Simulation summary

r²SCAN+rVV10 run on InTi3 [I4/mmm] (remark: doubtful: it includes the strain energy of another functional's geometry) finished: formation energy = -0.20 eV per atom
r²SCAN-L run on Co3PtSi8 [Pm-3m] finished: formation energy = -0.32 eV per atom
DFT-HSE06 run on InRu2Cr [R-3m] (remark: not the ground state; doubtful) finished: formation energy = 0.06 eV per atom
MS-B86bl run on PbK2GeBr6 [R3] finished: formation energy = -1.15 eV per atom